Q: What does ωB97M-V/C-PCM//B3LYP-D4 give for aqueous Ta–O hydrolysis (cluster: TaO(OH)₂-OTaO(OH)₂, model for: Ta₂O₅, reagent: H2O, assisting species: NH₃) (3 additional explicit water molecules, 1 M etchant, hydrolysis) (remark: this method missed its lab check; rough, as its top isn't a saddle; the metal has fewer neighbors than in many solids, so may react far more easily than its film; the metal may hold too few waters; ωB97M-V's barriers on metals are below measured ones; forms with a further bridge, which can be much lower, were left out)?
A: The ΔG‡ at 25 °C (maximum rise in G from the reactants or any prior minimum) is 102.2 kJ/mol and the log₁₀(k_TST/s⁻¹) per bond (25 °C, [etchant] = 1 M) is -5.1.

Task: estimate the LC-ωPBE-D3(BJ)/SMD//B3LYP-D4 result for Si–N bond cleavage in the silicon nitride cluster model SiF₃-N(SiH₃)₂ by F⁻ with NH₄⁺ in aqueous solution (3 additional explicit water molecules, 1 M preassociated etchant, associative pathway) (remark: this method missed its lab check; ωB97M-V's Si-N barriers are far below those from measured etch rates).
Answer: ΔG‡ at 25 °C (maximum rise in G from the reactants or any prior minimum) 37.0 kJ/mol and log10 of the Eyring rate constant per bond (s⁻¹) at 25 °C and 1 M preassociated etchant 6.3

Q: What does LC-ωPBE-D3(BJ)/SMD//B3LYP-D4 give for the Ge–Ge bond-breaking reaction between HF₂⁻ and GeH(GeH₃)(SiH₃)-GeH₃, a cluster model for SiGe, in water (1 M etchant, 3 more waters treated explicitly, direct channel with no intermediate adduct, distinct from the lowest-lying path found) (remark: this method missed its lab check; ωB97M-V's barriers for Ge and SiGe are far above those from measured etch rates)?
A: The ΔG‡ at 25 °C (maximum rise in G from the reactants or any prior minimum) is 179.3 kJ/mol.

Task: estimate the LC-ωPBE-D3(BJ)/SMD//B3LYP-D4 result for Si–C acid hydrolysis by H₃O⁺(aq) in SiC or SiCO modeled as a Si(OH)₃-C(SiH₃)₃ cluster (3 additional explicit water molecules, 1 M etchant, associative mechanism) (remark: this method missed its lab check; probably too high, as the hydronium must stay beside the bond).
Answer: ΔG‡ at 25 °C (maximum rise in G from the reactants or any prior minimum) 186.9 kJ/mol and log₁₀(k_TST/s⁻¹) per bond (25 °C, [etchant] = 1 M) -19.9

Task: estimate the LC-ωPBE-D3(BJ)/SMD//B3LYP-D4 result for the ZrF₃-NHZr(OH)₃ + H₂O₂ reaction (aq, Zr–N cleavage, O–O retained, cluster model of oxidized Zr nitride surface) (3 additional explicit H₂O, etchant at 1 mol L⁻¹, path starting with binding of the new group at the metal center) (remark: this method missed its lab check; the metal has fewer neighbors than in many solids, so may react far more easily than its film; the metal may hold too few waters; ωB97M-V's barriers on metals are below measured ones; forms with a further bridge, which can be much lower, were left out).
Answer: ΔG‡ at 25 °C (maximum rise in G from the reactants or any prior minimum) 53.9 kJ/mol and log₁₀(k_TST/s⁻¹) per bond (25 °C, [etchant] = 1 M) 3.4

Q: What does LC-ωPBE-D3(BJ)/SMD//B3LYP-D4 give for the aqueous cleavage of the Si-C bond of SiF3-CH3 (a cluster model of a low-k organosilicate) by HF2⁻ (3 further explicit waters, etchant at 1 mol/L, associative path) (remark: this method missed its lab check)?
A: The ΔG‡ at 25 °C (maximum rise in G from the reactants or any prior minimum) is 117.5 kJ/mol and the log₁₀(k_TST/s⁻¹) per bond (25 °C, [etchant] = 1 M) is -7.8.

Q: What does r2SCAN-D4/SMD//B3LYP-D4 give for the aqueous cleavage of the Sc-O bond of Sc(OH)2(H2O)-OSc(OH)2(H2O) (a cluster model of Sc2O3) by HCl (3 further explicit waters, etchant at 1 mol/L, its parts already together, a path on which the metal first binds the new group) (remark: this method missed its lab check; the metal has fewer neighbors than in many solids, so may react far more easily than its film; the metal may hold too few waters; ωB97M-V's barriers on metals are below measured ones; forms with a further bridge, which can be much lower, were left out)?
A: The ΔG‡ at 25 °C (maximum rise in G from the reactants or any prior minimum) is 58.4 kJ/mol and the log10 of the Eyring rate constant per bond (s⁻¹) at 25 °C and 1 M preassociated etchant is 2.6.

Q: What does r2SCAN-D4/SMD//B3LYP-D4 give for the aqueous cleavage of the Si-Sb bond of SiH2(OH)-SbH2 (a cluster model of antimony-doped silicon) by F⁻ (3 additional explicit water molecules, 1 M etchant, associative mechanism) (remark: this method missed its lab check)?
A: The ΔG‡ at 25 °C (maximum rise in G from the reactants or any prior minimum) is 41.8 kJ/mol and the log₁₀(k_TST/s⁻¹) per bond (25 °C, [etchant] = 1 M) is 5.5.

Task: estimate the ωB97M-V/C-PCM//B3LYP-D4 result for the aqueous-phase H₂O₂ oxidation of the Si(OH)₃-SiH₃ cluster model of Si at its Si-Si bond (1 further explicit water, etchant at 1 mol/L, multistep oxidation) (remark: this method missed its lab check).
Answer: ΔG‡ at 25 °C (maximum rise in G from the reactants or any prior minimum) 111.7 kJ/mol and log₁₀(k_TST/s⁻¹) per bond (25 °C, [etchant] = 1 M) -6.8

Task: estimate the ωB97M-V/SMD//B3LYP-D4 result for the cleavage of the In–O bond by H₃PO₄ in water for the In(OH)F(H₂O)-OIn(OH)₂(H₂O) cluster model of In₂O₃ (3 additional explicit H₂O, etchant at 1 mol L⁻¹, path starting with binding of the new group at the metal center) (remark: this method missed its lab check; the metal has fewer neighbors than in many solids, so may react far more easily than its film; the metal may hold too few waters; ωB97M-V's barriers on metals are below measured ones; forms with a further bridge, which can be much lower, were left out).
Answer: ΔG‡ at 25 °C (maximum rise in G from the reactants or any prior minimum) 46.9 kJ/mol and log₁₀(k_TST/s⁻¹) per bond (25 °C, [etchant] = 1 M) 4.6

Q: What does LC-ωPBE-D3(BJ)/SMD//B3LYP-D4 give for the scission of the Si-N bond of Si(NHSiH₃)₂F-NHSiH₃ (a Si3N4 model cluster) by H₂F₃⁻ in aqueous solution (3 additional explicit water molecules, 1 M etchant, associative mechanism) (remark: this method missed its lab check; ωB97M-V's Si-N barriers are far below those from measured etch rates)?
A: The ΔG‡ at 25 °C (maximum rise in G from the reactants or any prior minimum) is 51.3 kJ/mol and the log₁₀(k_TST/s⁻¹) per bond (25 °C, [etchant] = 1 M) is 3.8.

Q: What does ωB97M-V/SMD//B3LYP-D4 give for H₂PO₄⁻-promoted Si–O bond hydrolysis of the SiO₂ cluster model SiF₃-OSi(OH)₃ in water (with 3 extra explicit water molecules and 1 M etchant, via an associative route other than the lowest route identified) (remark: this method missed its lab check; the vibrations don't confirm a saddle)?
A: The ΔG‡ at 25 °C (maximum rise in G from the reactants or any prior minimum) is 48.5 kJ/mol.

Task: estimate the PBE0-D3(BJ)/SMD//B3LYP-D4 result for Ti–N bond cleavage in Ti(OH)₃-NH₂ (a cluster model of an oxidized titanium nitride surface) by H₃PO₄ in aqueous solution (pathway other than the lowest located, new ligand first coordinates at the metal center, 3 additional waters treated explicitly, 1 molar etchant) (remark: this method missed its lab check; the metal has fewer neighbors than in many solids, so may react far more easily than its film; the metal may hold too few waters; ωB97M-V's barriers on metals are below measured ones).
Answer: ΔG‡ at 25 °C (maximum rise in G from the reactants or any prior minimum) 45.4 kJ/mol

Q: What does LC-ωPBE-D3(BJ)/SMD//B3LYP-D4 give for the hydrolysis of the Ge-Ge bond in GeF₃-GeH₃ (a cluster model of germanium) in aqueous solution (3 further explicit waters, in pure water, a second alternative to the lowest path found, associative path) (remark: this method missed its lab check; rough, as a constrained structure stands in for a saddle; ωB97M-V's barriers for Ge and SiGe are far above those from measured etch rates)?
A: The ΔG‡ at 25 °C (maximum rise in G from the reactants or any prior minimum) is 197.3 kJ/mol.

Q: What does ωB97M-V/C-PCM//B3LYP-D4 give for the rupture of the Si–N bond of Si(NH₂)₃-NH₂ (a molecular model of silicon nitride) by a water molecule aided by the H₂PO₄⁻ anion under aqueous conditions (3 additional explicit water molecules, 1 M etchant, associative mechanism) (remark: this method missed its lab check; ωB97M-V's Si-N barriers are far below those from measured etch rates)?
A: The free energy of activation ΔG_act (25 °C, max. rise from reactants or any prior minimum, even off-path) is 66.3 kJ/mol and the log₁₀(k_TST/s⁻¹) per bond (25 °C, [etchant] = 1 M) is 1.2.

Task: estimate the LC-ωPBE-D3(BJ)/SMD//B3LYP-D4 result for Ge-H oxidation of GeF₃-H by HO₂⁻(aq) (3 additional explicit water molecules, 1 M etchant, stepwise oxidation, alternative to the lowest pathway found) (remark: this method missed its lab check; rough, as a constrained structure stands in for a saddle; ωB97M-V's barriers for Ge and SiGe are far above those from measured etch rates).
Answer: ΔG‡ at 25 °C (maximum rise in G from the reactants or any prior minimum) 141.7 kJ/mol

Q: What does ωB97M-V/SMD//B3LYP-D4 give for the NH₃-assisted H₂O₂ oxidation of the Si-Si bond of the Si model cluster Si(OH)₃-SiH₃ in aqueous solution (1 mol dm⁻³ preassociated etchant, 3 further water molecules treated explicitly, oxidation in more than one elementary step) (remark: this method missed its lab check)?
A: The ΔG‡ at 25 °C (maximum rise in G from the reactants or any prior minimum) is 55.9 kJ/mol and the log10 of the Eyring rate constant per bond (s⁻¹) at 25 °C and 1 M preassociated etchant is 3.0.

Task: estimate the ωB97M-V/C-PCM//B3LYP-D4 result for the aqueous cleavage of the Si-Cl bond of Si(OSiH3)3-Cl (a cluster model of SiO2 with leftover Cl) by F⁻ (3 further explicit waters, etchant at 1 mol/L, associative path) (remark: this method missed its lab check; rough, as its top isn't a saddle).
Answer: ΔG‡ at 25 °C (maximum rise in G from the reactants or any prior minimum) 49.6 kJ/mol and log₁₀(k_TST/s⁻¹) per bond (25 °C, [etchant] = 1 M) 4.1

Q: What does ωB97M-V/SMD//B3LYP-D4 give for the aqueous cleavage of the Si-O bond of Si(CH3)2(OH)-OSi(OH)3 (a cluster model of a low-k organosilicate) by water (3 further explicit waters, in pure water, an alternative to the lowest path found, associative path) (remark: this method missed its lab check)?
A: The ΔG‡ at 25 °C (maximum rise in G from the reactants or any prior minimum) is 132.0 kJ/mol.

Task: estimate the r2SCAN-D4/SMD//B3LYP-D4 result for the cleavage of the W–O bond by aqueous H₂PO₄⁻ in the WO₂(OH)-OWO₂OH cluster model of WO₃ (3 additional explicit H₂O, etchant at 1 mol L⁻¹, path starting with binding of the new group at the metal center) (remark: this method missed its lab check; the metal has fewer neighbors than in many solids, so may react far more easily than its film; the metal may hold too few waters; ωB97M-V's barriers on metals are below measured ones; forms with a further bridge, which can be much lower, were left out).
Answer: ΔG‡ at 25 °C (maximum rise in G from the reactants or any prior minimum) 42.8 kJ/mol and log₁₀(k_TST/s⁻¹) per bond (25 °C, [etchant] = 1 M) 5.3

Task: estimate the LC-ωPBE-D3(BJ)/SMD//B3LYP-D4 result for the aqueous cleavage of the Si-N bond of Si(NHSiH3)F2-NHSiH3 (a cluster model of silicon nitride) by HF (3 further explicit waters, etchant at 1 mol/L, associative path) (remark: this method missed its lab check; ωB97M-V's Si-N barriers are far below those from measured etch rates).
Answer: ΔG‡ at 25 °C (maximum rise in G from the reactants or any prior minimum) 43.0 kJ/mol and log₁₀(k_TST/s⁻¹) per bond (25 °C, [etchant] = 1 M) 5.3

Q: What does PBE0-D3(BJ)/SMD//B3LYP-D4 give for the Si–O bond-breaking reaction of the SiO₂ model cluster Si(OSiH₃)₂(OH)-OSiH₃ with HF and AcOH in water (3 additional explicit water molecules, 1 M preassociated etchant, associative pathway) (remark: this method missed its lab check)?
A: The ΔG‡ at 25 °C (maximum rise in G from the reactants or any prior minimum) is 54.5 kJ/mol and the log10 of the Eyring rate constant per bond (s⁻¹) at 25 °C and 1 M preassociated etchant is 3.2.

Task: estimate the LC-ωPBE-D3(BJ)/SMD//B3LYP-D4 result for the aqueous cleavage of the B-N bond of B(OH)2-NHBH2 (a cluster model of boron nitride) by water (extra explicit H2O: 3, medium: pure water, mechanism: associative) (remark: this method missed its lab check; a lower path may exist).
Answer: ΔG‡ at 25 °C (maximum rise in G from the reactants or any prior minimum) 100.2 kJ/mol and log10 of the reaction rate per bond in 1/s from the Eyring equation for pure water at 25 °C -4.8

Q: What does DLPNO-CCSD(T)/CBS//B3LYP-D4 plus ωB97M-V/SMD solvation give for the cleavage of the Si–O bond by aqueous HF₂⁻ in the SiF₃-OSi(OH)₃ cluster model of SiO₂ (3 additional explicit water molecules, 1 M etchant, associative mechanism) (remark: this method missed its lab check)?
A: The ΔG‡ at 25 °C (maximum rise in G from the reactants or any prior minimum) is 27.4 kJ/mol and the log₁₀(k_TST/s⁻¹) per bond (25 °C, [etchant] = 1 M) is 8.0.

Q: What does ωB97M-V/C-PCM//B3LYP-D4 give for the cleavage of the Si–Ge bond by aqueous OH⁻ in the SiH(GeH₃)F-GeH₃ cluster model of SiGe (3 additional explicit water molecules, 1 M etchant, associative mechanism) (remark: this method missed its lab check; rough, as its top isn't a saddle; ωB97M-V's barriers for Ge and SiGe are far above those from measured etch rates)?
A: The ΔG‡ at 25 °C (maximum rise in G from the reactants or any prior minimum) is 36.3 kJ/mol and the log₁₀(k_TST/s⁻¹) per bond (25 °C, [etchant] = 1 M) is 6.4.

Q: What does ωB97M-V/SMD//B3LYP-D4 give for the aqueous cleavage of the Ga-O bond of [Ga(OH)3-OSi(OH)3]⁻ (a cluster model of a silicate of Ga) by H2O2 (keeping its O-O bond) (3 further explicit waters, etchant at 1 mol/L, a path on which the metal first binds the new group) (remark: this method missed its lab check; the metal has fewer neighbors than in many solids, so may react far more easily than its film; the metal may hold too few waters; ωB97M-V's barriers on metals are below measured ones; forms with a further bridge, which can be much lower, were left out)?
A: The ΔG‡ at 25 °C (maximum rise in G from the reactants or any prior minimum) is 66.9 kJ/mol and the log₁₀(k_TST/s⁻¹) per bond (25 °C, [etchant] = 1 M) is 1.1.

Q: What does DLPNO-CCSD(T)/CBS//B3LYP-D4 plus ωB97M-V/SMD solvation give for the breaking of the Si-N bond by F⁻(aq) in silicon nitride modeled as the cluster Si(OH)F₂-NHSiH₃ (with 3 extra explicit water molecules and 1 M etchant, via an associative route other than the lowest route identified) (remark: this method missed its lab check; ωB97M-V's Si-N barriers are far below those from measured etch rates)?
A: The ΔG‡ at 25 °C (maximum rise in G from the reactants or any prior minimum) is 68.5 kJ/mol.

Q: What does PBE0-D3(BJ)/SMD//B3LYP-D4 give for the aqueous cleavage of the Si-Si bond of Si(SiH3)(CH3)(OH)-SiH3 (a cluster model of silicon with carbon) by OH⁻ (1 M etchant, 3 more waters treated explicitly, direct channel with no intermediate adduct, distinct from the lowest-lying path found) (remark: this method missed its lab check)?
A: The ΔG‡ at 25 °C (maximum rise in G from the reactants or any prior minimum) is 70.5 kJ/mol.

Q: What does PBE0-D3(BJ)/SMD//B3LYP-D4 give for the attack of HCl(aq) that breaks the Si–N bond of Si(NH₂)₂(OH)-NHSiH₃ (a cluster representing silicon nitride) (associative alternative to the most favorable pathway found, 1 M etchant as a preformed complex, 3 added explicit waters) (remark: this method missed its lab check; ωB97M-V's Si-N barriers are far below those from measured etch rates)?
A: The ΔG‡ at 25 °C (maximum rise in G from the reactants or any prior minimum) is 103.5 kJ/mol.

Q: What does ωB97M-V/C-PCM//B3LYP-D4 give for F⁻ attack on an YCl₂(H₂O)-OY(OH)₂(H₂O) cluster representing Y₂O₃ with Y–O bond rupture in aqueous medium (3 additional explicit H₂O, etchant at 1 mol L⁻¹, path starting with binding of the new group at the metal center) (remark: this method missed its lab check; the metal has fewer neighbors than in many solids, so may react far more easily than its film; the metal may hold too few waters; ωB97M-V's barriers on metals are below measured ones; forms with a further bridge, which can be much lower, were left out)?
A: The ΔG‡ at 25 °C (maximum rise in G from the reactants or any prior minimum) is 70.2 kJ/mol and the log₁₀(k_TST/s⁻¹) per bond (25 °C, [etchant] = 1 M) is 0.5.

Task: estimate the ωB97M-V/C-PCM//B3LYP-D4 result for the aqueous cleavage of the Si-O bond of SiF2-O in the ring SiF2O(SiH2O)3 (a cluster model of SiO2) by OH⁻ (3 additional explicit water molecules, 1 M etchant, associative mechanism) (remark: this method missed its lab check).
Answer: ΔG‡ at 25 °C (maximum rise in G from the reactants or any prior minimum) 59.8 kJ/mol and log₁₀(k_TST/s⁻¹) per bond (25 °C, [etchant] = 1 M) 2.3

Task: estimate the ωB97M-V/C-PCM//B3LYP-D4 result for the aqueous cleavage of the Ge-Si bond of GeH2(SiH3)-SiH3 (a cluster model of SiGe) by HF with HCl (3 further explicit waters, etchant at 1 mol/L, its parts already together, direct path with no adduct) (remark: this method missed its lab check; ωB97M-V's barriers for Ge and SiGe are far above those from measured etch rates).
Answer: ΔG‡ at 25 °C (maximum rise in G from the reactants or any prior minimum) 172.2 kJ/mol and log10 of the Eyring rate constant per bond (s⁻¹) at 25 °C and 1 M preassociated etchant -17.4